trigonal Mo3Si5C8 (P3m1) by PW91 → calculated energy gap 0.00 eV
LiLaMo2O8 (I-4), at 4 GPa by HSE06@PBE → calculated energy gap 5.27 eV
Mn2Fe2PdNi11 (Amm2), +1% biaxial strain in the (100) plane by GGA-PBEsol → maximum first-shell Fe–neighbour separation r_max 2.572 Å, (100) out-of-plane strain -1.156 %
anhydrite (CaSO4) (Cmcm), -4.5% biaxial strain in the (010) plane by SCAN → calculated direct gap Eg,dir 7.545 eV
monoclinic SnInAu4 (C2) by GGA-PBEsol → volume per atom 19.4 Å³ per atom
tetragonal Pb2SSe (P4/mmm) by PET-OMAD-S (machine-learned potential) → volume per atom 27.1 Å³ per atom
trigonal Ga4TeSeS2 (P3m1), -1% biaxial strain parallel to (0001) by PBE+D3(BJ) → (0001) out-of-plane strain 0.572 %
orthorhombic In2ZnO4 (Pnma), P = 6 GPa by GGA-PBEsol → maximum first-shell O–neighbour separation r_max 2.222 Å, change in cell volume -5.024 %